{"formula": "Nb6VAl", "sg": "Pm-3", "xc": "r²SCAN+D3(BJ)+SOC", "mean atomic volume [Å³ per atom]": 17.0}
{"formula": "ordered Ni4Sn0.5Ge0.5", "sg": "C2/m, monoclinic", "xc": "DFT-r2SCAN", "density ρ [g/cm³]": 8.614, "⟨d_NN⟩ [Å]": 2.401, "unit-cell parameter a [Å]": 6.913, "cell length b [Å]": 6.830, "lattice parameter c [Å]": 5.660, "β (conventional cell) [deg]": 107.6}